## Sc2Y2La, (101)-cut slab, thickness t ≈ 12 Å (ordered-cell indices), Hf substitution at the outermost Sc sites
PBEsol results
density of electronic states g(E) within roughly 0.2 eV on either side of the Fermi level: 1.693 states/eV per atom

## AlScN2 in R3m, neutral scandium vacancy (site 1 of 2), 32-atom supercell, referenced to the pure elements
SCAN+rVV10 results
remark: doubtful: it includes the strain energy of another functional's geometry
energy of formation: 9.16 eV

## TaAlCa2O6 in P2_1/c, sulfur-on-oxygen substitution (site 1 of 3), substituted fraction x = 1/24
SCAN+rVV10 results
calculated widest band gap in the vicinity of the Fermi level: 3.898 eV
calculated ε(lowest unoccupied) − ε(highest occupied): 3.898 eV

## Sn4GeS4Se6 in Cm, sheet, 1 layer
rVV10 results
hole effective mass mh* harmonically averaged over directions: 0.338 m0